DFT results

the gas-phase silylation WBr5 + SiH2Cl2 → W(SiHCl2)Br4 + HBr; transition-state theory with Eckart tunneling on ωB97M-V//ωB97X-D3(BJ) (remark: not checked against measurements; strong spin-orbit coupling is left out); log₁₀ reaction probability per collision (100 °C, high-pressure limit): -20.9; log₁₀ reaction probability per collision (200 °C, high-pressure limit): -17.7; log₁₀ reaction probability per collision (300 °C, high-pressure limit): -15.6; log₁₀ reaction probability per collision (400 °C, high-pressure limit): -14.0